Simulation summary

AuCs5O2Te [P4/mmm] / SevenNet-l3i5 (machine-learned potential) / shear modulus (Hill average): 5.70 GPa / Young's modulus (Hill average): 15.31 GPa / elastic constant C11: 27.24 GPa / elastic constant C12: 7.70 GPa / elastic constant C13: 10.70 GPa / elastic constant C33: 34.15 GPa
Sn3La5 [P63/mcm] / LDA / density of states within about 0.4 eV of the Fermi level: 1.104 states/eV per atom
BiAu2Sr2 [Immm] / vdW-DF2 (remark: doubtful: it includes the strain energy of another functional's geometry) / formation energy: -0.83 eV per atom
CuLa3 [Pnma] / r2SCAN / formation energy: -0.07 eV per atom
ZnMg5SSe5 [R3] / HSE06 / calculated band gap: 3.51 eV
Fe2CoMn [P4/mmm] / MEAM (force field) / volume: 11.8 Å³ per atom
CrTa11 [Cmmm] / PET-OMat-S (machine-learned potential) / volume: 17.8 Å³ per atom
Ga5Cu2Ti [I4/mmm], -1% biaxial strain in the (001) plane / PBEsol / calculated band gap: 0.00 eV